Formula  Symmetry  Method  Result
LiTiSn2O6  I4/m, no. 87  DFT (LDA)  density of states within about 0.2 eV of the Fermi energy 0.253 states/eV per atom
Ca2GeSe4  Cmmm, no. 65  DFT (PBEsol)  V/N 27.1 Å³/atom